ZnO2 [Pa-3]
functional: r2SCAN with HSE06 band edges
p-type doping limit above the VBM: -0.59 eV
n-type doping limit below the CBM: 2.55 eV

Hf2PdSb3 [P-4m2], dilute Mn solute
functional: DFT (r2SCAN)
remark: it replaces Pd
ΔH_sol at saturation: 0.17 eV
misfit volume ΔV: 2.5 Å³ per solute atom
magnetic moment of the solute atom: 4.1 μB

rubidium magnesium chloride (10-10) surface [No. 194], terminated by 2 Cl, with RbMg2Cl beneath and, on the other side, Rb2Cl2-terminated, with 2 Cl beneath
functional: r2SCAN+rVV10
average surface energy of the two slab faces: 0.32 J m-2
energy of occupied surface states above the valence band maximum: 0.16 eV
bulk CBM minus lowest unoccupied surface-state energy: 0.16 eV
average isotropic surface stress (positive = tensile): 0.1 N/m

Sr6Al7O16F [No. 122], F-site vacancy (V_F)
functional: r2SCAN with HSE06 band edges
remark: further charges may be stable
trap level E_t − E_v (+/0): 5.17 eV
trap depth E_c − E_t (+/0): 0.09 eV

orthorhombic yttrium fluoride [No. 62], F-site vacancy (V_F), crystallographic site 8d, x/a = 0.17, y/b = 0.56, z/c = 0.88
functional: r2SCAN with HSE06 band edges
remark: further charges may be stable
no-phonon line energy for hole trapping by the defect in charge state 0: 7.29 eV
reorganization energy for hole capture by the q = 0 defect: 1.80 eV
mean phonon energy ħω for hole capture at q = 0: 42 meV
S (Huang–Rhys, lower bound) for h⁺ capture at q = 0: 42.5
classical nonradiative hole-trapping barrier (defect charge 0 before capture): 4.19 eV
peak photon energy emitted if hole capture by the 0 charge state is radiative: 5.49 eV

BaAg2MnBr8 [No. 2]
functional: r2SCAN+U+rVV10
computed 1L band gap: 0.50 eV
computed smallest vertical gap between same-spin bands of the free-standing layer: 0.56 eV

zinc-blende gallium phosphide, N interstitial migration, neutral, unpaired electrons: 1
functional: DFT (r2SCAN)
ΔE_m for three-dimensional migration: 1.42 eV

Ca2MgSb2 (100) surface [No. 36], Ca2MgSb2-terminated, with Ca2MgSb2 beneath
functional: r2SCAN+rVV10
surface energy γ: 0.99 J m-2

Sc4SeS3 (010) surface [No. 65], Sc-terminated, with 2 S beneath
functional: DFT (r2SCAN)
work function: 2.58 eV

CuCdF4 (100) surface [No. 140], terminated by 2 F, with CuCd beneath
functional: DFT (r2SCAN)
atom-projected moment m of the Cu atoms closest to the surface: 0.75 μB

La3Co [No. 62], neutral La-site vacancy (V_La), under lanthanum-rich conditions, 8d position at fractional coordinates 0.15, 0.07, 0.67
functional: DFT (r2SCAN)
formation enthalpy: 1.66 eV

alpha-quartz SiO2 [P3221], C on O's site next to Hf on Si's site
functional: PBE0
remark: C_O–Hf_Si(+1) may not be converged; the host may rearrange around C_O–Hf_Si(+1)
binding energy E_b (energy released on pairing) for (C_O-Hf_Si)⁺ from C_O⁺ + Hf_Si⁰: 0.92 eV

KSnPS4 [No. 14], substitutional In on the Sn site (In_Sn), optimal growth conditions for forming the defect
functional: r2SCAN with HSE06 band edges
defect formation energy of the +1 charge state for E_F at the valence band edge: -0.34 eV
defect formation energy of the 0 charge state for E_F at the valence band edge: 1.05 eV
defect formation energy of the -1 charge state for E_F at the valence band edge: 2.15 eV

barium orthogermanate [No. 14], substitutional N on the O site (N_O), on the 4e position, fractional coordinates 0.23, 0.18, 0.93
functional: r2SCAN with HSE06 band edges
free-to-bound emission linewidth at 300 K (electron capture in charge state 0): 0.64 eV

β-silicon nitride [No. 176], C–Hf defect pair (C_N–Hf_Si)
functional: PBE0
binding energy E_b (energy released on pairing) for (C_N-Hf_Si)⁺ from C_N⁺ + Hf_Si⁰: -0.43 eV
binding energy E_b (energy released on pairing) for (C_N-Hf_Si)⁰ from C_N⁰ + Hf_Si⁰: -0.56 eV
binding energy E_b (energy released on pairing) for (C_N-Hf_Si)⁻ from C_N⁻ + Hf_Si⁰: -0.30 eV

Nb2P4O15 [No. 4], Li at an interstitial site (Li_i), optimal growth conditions for forming the defect
functional: r2SCAN with HSE06 band edges
defect formation energy of the +1 charge state for E_F at the valence band edge: -2.66 eV
defect formation energy of the 0 charge state for E_F at the valence band edge: 1.73 eV

Mg4Se3S (110) surface [No. 31], MgS-terminated, with MgSe beneath, from the bulk band edges
functional: r2SCAN+rVV10
ionization energy: 6.48 eV

Ga7AlAs8 [No. 216], As self-interstitial (As_i), optimal growth conditions for forming the defect
functional: r2SCAN with HSE06 band edges
defect formation energy of the +1 charge state for E_F at the valence band edge: 2.94 eV
defect formation energy of the 0 charge state for E_F at the valence band edge: 3.65 eV
defect formation energy of the -1 charge state for E_F at the valence band edge: 4.57 eV

C16H34Cu2N8O2PtS4 [No. 2]
functional: r2SCAN+rVV10
H–O nearest-neighbor distance: 0.97 angstrom
H–C nearest-neighbor distance: 1.09 angstrom
N–C nearest-neighbor distance: 1.17 angstrom
C–S nearest-neighbor distance: 1.66 angstrom
Cu–O nearest-neighbor distance: 1.93 angstrom
Pt–S nearest-neighbor distance: 2.33 angstrom

cubic zirconium nitride, dilute Zn solute
functional: DFT (r2SCAN)
remark: it replaces Zr
ΔH_sol at saturation: 1.01 eV
misfit volume ΔV: -2.5 Å³ per solute atom

Zr3Ge0.5As0.5 [No. 86], random alloy
functional: DFT (r2SCAN)
alloy mixing energy E_mix: -3.3 meV/atom
regular-solution interaction parameter: -0.052 eV per shared site
mass per unit volume: 6.89 g/cm3
relative excess volume V^E/V_Vegard: 0.0 %

Zn2SnSiP4 [No. 82], substitutional Sb on the Sn site (Sb_Sn)
functional: r2SCAN with HSE06 band edges
no-phonon line energy for hole trapping by the defect in charge state 0: 1.40 eV
reorganization energy for hole capture by the q = 0 defect: 0.23 eV
mean phonon energy ħω for hole capture at q = 0: 36 meV
S (Huang–Rhys, lower bound) for h⁺ capture at q = 0: 6.4
classical nonradiative hole-trapping barrier (defect charge 0 before capture): 1.50 eV
peak photon energy emitted if hole capture by the 0 charge state is radiative: 1.17 eV

brannerite-type copper metavanadate (111) surface [No. 12], O-terminated, with 2 O beneath, from the bulk band edges
functional: hybrid DFT (HSE06)
ionization energy: 8.66 eV

Ti5CuSb3 (0001) surface [No. 193], Ti3Sb3-terminated, with Ti2Cu beneath
functional: DFT (r2SCAN)
work function: 4.05 eV

α-magnesium hydride (110) surface, H-terminated, with Mg2H2 beneath, from the bulk band edges
functional: hybrid DFT (HSE06)
E_vac − E_CBM: 2.43 eV

AgZn3InS5 [No. 1], substitutional Al on the Zn site (Al_Zn), on the 1a site, fractional coordinates 0.5, 0.94, 0.79
functional: hybrid DFT (HSE06)
remark: further charges may be stable
trap level E_t − E_v (+/0): 2.37 eV
trap depth E_c − E_t (+/0): 0.03 eV

LaY3O6 (001) surface [No. 5], YO3-terminated, with 2 Y beneath, from the bulk band edges
functional: DFT (r2SCAN)
E_vac − E_CBM: 0.87 eV

LaIr3 (0001) surface [No. 166], Ir-terminated, with La beneath and, on the other side, La-terminated, with 3 Ir beneath
functional: DFT (r2SCAN)
average surface energy of the two slab faces: 1.73 J m-2
average isotropic surface stress (positive = tensile): 3.6 N/m

YPSe3S [No. 2]
functional: r2SCAN+rVV10
vertical distance between the top and bottom atoms of a layer: 5.56 angstrom
center-to-center distance between adjacent layers in the bulk: 7.02 angstrom
shortest interlayer contact: 3.65 angstrom

AlSiSe3 [No. 162], Al-site vacancy (V_Al)
functional: hybrid DFT (HSE06)
remark: further charges may be stable
trap level E_t − E_v (0/-): 0.59 eV
trap depth E_c − E_t (0/-): 1.92 eV
trap level E_t − E_v (-/2-): 1.31 eV
trap depth E_c − E_t (-/2-): 1.20 eV
trap level E_t − E_v (2-/3-): 1.74 eV
trap depth E_c − E_t (2-/3-): 0.77 eV

Ba2HgS3 (100) surface [No. 62], Ba-terminated, with S beneath, from the bulk band edges
functional: r2SCAN+rVV10
ionization energy: 4.79 eV

AgMgNiF6 [C2/c], (010) surface, ending in Mg over 2 F and NiF2
functional: r2SCAN+U
surface energy γ: 0.65 J m-2